First-principles data

Al2BiO8Sb (Cmmm, orthorhombic); r²SCAN+rVV10; cell volume per atom 11 Å³ per atom
TlIrTe2 (P-3m1), on the lattice of KIrTe2; LDA (VWN); DOS within ~0.2 eV of EF 0.292 states/eV per atom; mean Fermi velocity ⟨vF⟩ 4.202 10⁵ m/s
Ir2Pt (P-3m1, trigonal); DFT-HSE06; DOS within ~0.2 eV of EF 0.820 states/eV per atom; mean Fermi velocity ⟨vF⟩ 6.471 10⁵ m/s
In7PAs6 (R3m); SevenNet-0+D3(BJ) (machine-learned potential); ΔHf -0.2 eV per atom
Sc2Mn2NiRh3 (Fmmm); PBEsol+DMFT; theoretical band gap 0.0 eV
AgCuGeHgTe4 (I-4, tetragonal); HSEsol (remark: doubtful: the gap is so narrow that the bands may be inverted); conduction-band effective mass 0.03 mₑ
CaIr4Y (F-43m, cubic), +2% biaxial strain in the (001) plane; DFT-HSE06; lowest zone-centre optic mode frequency (negative when imaginary) -33.21 cm^-1
ordered PbCdSe0.5S0.5Te (Pm, monoclinic); r²SCAN+rVV10; cell volume per atom 28 Å³ per atom
Ge6S3SnTe4 (Cm, monoclinic); DFT-PBEsol; ΔHf -0.2 eV per atom
Th3Te3H3IBr2 (Cm); HISS; theoretical minimum direct energy gap 3.143 eV
CsCl-type LiPd (Pm-3m), +3% biaxial strain in the (111) plane; DFT-HSE06 (remark: without LO-TO splitting); ω_max(Γ) 383 cm^-1
ordered SrMgSi0.75Ge0.25 (Pm, monoclinic); DFT-PBEsol; cell volume per atom 25 Å³ per atom
Na3LiSr2O4 (Cm), -2% biaxial strain in the (100) plane; DFT-PBEsol (remark: without LO-TO splitting); ω_max(Γ) 481 cm^-1
Bi2P2Te4IBr3 (Cm); PET-OMat-S+D3(BJ) (machine-learned potential); incompressibility 20 GPa
ordered In0.8Al0.2P0.2Sb0.8 (I-4m2, tetragonal); DFT-r2SCAN; theoretical band gap 0.4 eV
AcRb2S4Y (P2/m, monoclinic); DFT-PBEsol; S-wave velocity of the polycrystalline material 2.346 km/s; Debye characteristic temperature from elastic data 252.1 K
NScSnZr (P-3m1, trigonal); DFT-PBEsol; room-temperature resistivity 18 μΩ cm
Co4Pt (Immm); PET-OMat-S (machine-learned potential); ΔHf 0.0 eV per atom
Hf2TiS5Se (Cm); rVV10; reciprocal of the direction-averaged inverse hole effective mass 0.633 mₑ
Mo2Nb4Ti3 (P-3m1, trigonal), on the lattice of Nb4W3Mo2; DFT-r2SCAN (remark: doubtful); ρph(300 K) in the ab plane 60.16 μΩ cm; phonon resistivity ρph parallel to c at T = 300 K 59.41 μΩ cm; dimensionless electron–phonon coupling λel-ph 1.135; electron MFP at 300 K 1.482 nm
Al6As2P3Sb (Cm, monoclinic), on the lattice of Ga6P3SbAs2; TASK; theoretical band gap 2.0 eV
WHf2S5Te (P3m1); rVV10; lowest zone-centre optic mode frequency (negative when imaginary) 17.67 cm^-1
Zr4IrGa (I422); DFT-PBEsol; room-temperature resistivity 99 μΩ cm
AuHf4Zn (Cmmm, orthorhombic); DFT-HSE06; cell volume per atom 20 Å³ per atom
La2PdSi3 (Pmm2, orthorhombic), +3% biaxial strain in the (001) plane; PET-MAD-S 1.6 (machine-learned potential); cell volume per atom 23 Å³ per atom
In4PAs3 (P3m1); DFT-r2SCAN; theoretical minimum direct energy gap 0.315 eV
ordered CaZn0.25Hg0.75As (P1, triclinic); DFT-r2SCAN; ΔHf -0.8 eV per atom
Cs2HOCl (P21/m), on the lattice of Rb2HOCl; B1WC; theoretical minimum direct energy gap 5.621 eV
Hf3Mo2Pd (P4/mmm, tetragonal); DFT-HSE06 (remark: doubtful: it includes the strain energy of another functional's geometry); ΔHf -0.3 eV per atom
Ba3O9PbZr2 (P-3m1, trigonal); DFT-PBEsol; isotropic shear modulus μ (Hill approximation) 84.23 GPa; Young's modulus (Voigt–Reuss–Hill average) 212.6 GPa; single-crystal elastic constant C11 258.1 GPa; single-crystal elastic constant C12 90.55 GPa; single-crystal elastic constant C13 98.10 GPa
GaMoNbSc (P4mm, tetragonal); DFT-PBEsol; single-crystal elastic constant C13 88.56 GPa; single-crystal elastic constant C33 176.6 GPa; single-crystal elastic constant C44 51.58 GPa; VRH Poisson's ratio 0.319; isotropic aggregate VP 5.280 km/s; S-wave velocity of the polycrystalline material 2.723 km/s
As2Ga2InN (Imm2, orthorhombic); PET-OMAD-S (machine-learned potential); isotropic shear modulus μ (Hill approximation) 38.36 GPa; Young's modulus (Voigt–Reuss–Hill average) 99.45 GPa; VRH Poisson's ratio 0.296; empirically estimated Vickers hardness 5.793 GPa; isotropic aggregate VP 4.775 km/s; S-wave velocity of the polycrystalline material 2.570 km/s